DFT results

With rev-vdW-DF2, we obtain for Pt(CH2CHCH2)2 adsorbed on Si-terminated PtSi(011) (axes b < a < c) with 17.7 Pt per nm² adsorbed beforehand (slab cell with a surface area of 1.58 nm²) (remark: the surface itself rearranges) a net Bader charge on the adsorbate of 0.16 e, a work function change on adsorption of -0.92 eV and a highest harmonic wavenumber of the adsorbate of 3069 cm-1.
Calculations on OCCHCO adsorbed on Rh(100) with rev-vdW-DF2 yield a net Bader charge on the adsorbate of -0.72 e, a work function change on adsorption (one adsorbate per 1.16 nm²) of 0.13 eV and a highest harmonic wavenumber of the adsorbate of 3018 cm-1.
Calculations on SiH4 on Co/Si-terminated CoSi(100) in the presence of preadsorbed CO (3.4 × 10¹⁴ cm⁻²) (slab cell with a surface area of 1.17 nm²) with rev-vdW-DF2 (remark: it may split as it lands) yield a net Bader charge on the adsorbate of -0.12 e, a work function change on adsorption of -0.19 eV and a highest harmonic wavenumber of the adsorbate of 2164 cm-1.
Calculations on AsH3 adsorbed on amorphous HfO2 with 6.7 F per nm² (coverage 0.84 per nm², intact) with r2SCAN+rVV10 (remark: one small patch, and a learned potential made the glass; the surface is metastable, as it has a lower form; a bond of the surface opens) yield a net Bader charge on the adsorbate of 0.13 e and a vacuum level shift on adsorption of -0.50 eV.
Calculations on CHCHCCHCH adsorbed on Al/Cu-terminated η2-CuAl(001) (axes b < c < a) with rev-vdW-DF2 yield a net Bader charge on the adsorbate of -2.50 e, a work function change on adsorption (one adsorbate per 1.23 nm²) of -0.20 eV and a highest harmonic wavenumber of the adsorbate of 3021 cm-1.
Calculations on SiHCl2 adsorbed on Ni/Si-terminated NiSi(111) precovered with 8.6 CO per nm² (1.16 nm² cell) with rev-vdW-DF2 (remark: the layer rearranges into a higher form than its reference, and a lower one may exist) yield a net Bader charge on the adsorbate of 0.01 e, a work function change on adsorption of 0.01 eV and a highest harmonic wavenumber of the adsorbate of 2209 cm-1.
With rev-vdW-DF2, we obtain for H2 adsorbed on silicon-terminated IrSi(011) (lattice axes b < a < c) with a precoverage of 15.3 Si per nm² (slab cell with a surface area of 1.57 nm²) (remark: a stray imaginary mode, so a lower structure may lie near; the layer is metastable) a net Bader charge on the adsorbate of -0.01 e, a work function change on adsorption of -0.01 eV and a highest harmonic wavenumber of the adsorbate of 4257 cm-1.
Calculations on NHMe2 adsorbed on the clean ZrN (100) surface (0.73 intact molecules per nm²) with r2SCAN+rVV10 yield a net Bader charge on the adsorbate of -0.05 e and a work function change on adsorption of -0.31 eV.
With rev-vdW-DF2, we obtain for Ir(acac)3 on the Zn-covered Ir(111) surface (Zn coverage 15.5 nm⁻²) (1.61 nm² cell, acac: acetylacetonate) a net Bader charge on the adsorbate of -0.04 e, a work function change on adsorption of -0.40 eV and a highest harmonic wavenumber of the adsorbate of 3107 cm-1.
With rev-vdW-DF2, we obtain for Al(CH3)2 adsorbed on Al-terminated RuAl(100) precovered with 3.1 (Cp) per nm² (1.61 nm² cell) (remark: an adsorbed state may be short-lived) a net Bader charge on the adsorbate of 0.78 e, a work function change on adsorption of -0.21 eV and a highest harmonic wavenumber of the adsorbate of 2998 cm-1.
Calculations on Ti(cyclo[CCHCHCHCHCH])(C6H6) adsorbed on Si/Ti-terminated C54-TiSi2(131) (axes a < b < c) with rev-vdW-DF2 yield a net Bader charge on the adsorbate of 0.14 e, a work function change on adsorption (one adsorbate per 1.84 nm²) of -0.56 eV and a highest harmonic wavenumber of the adsorbate of 3130 cm-1.
Calculations on Sn(NMe2)4 adsorbed on bare In0.5Ga0.5As(110) (0.51 intact molecules per nm²) with r2SCAN+rVV10 (remark: partly dissociated, with a bond stretched by over 18%; the alloy is an ordered stand-in) yield a net Bader charge on the adsorbate of -0.26 e and a vacuum level shift on adsorption of -0.67 eV.